Compound; Symmetry; System; Functional; Remark; Result
Ga₅Al₃Te₈; P3m1; -; DFT-LDA; doubtful: the gap is so narrow that the bands may be inverted; conduction-band effective mass 0.28 mₑ
Pt₃NiGe₂Si₂; Pm; +1% biaxial strain in the (100) plane; GGA-PBEsol; -; "largest Si–ligand distance in the first coordination shell 2.821 Å; strain perpendicular to the (100) plane -0.955 %"
W₄Se₇Te; Cm; -; HSE06@PBE; -; theoretical lowest direct band-gap energy E_dir 1.528 eV
Ga₆AsSb₅; Cm; -; GGA-PBEsol; -; volume 28 Å³ per atom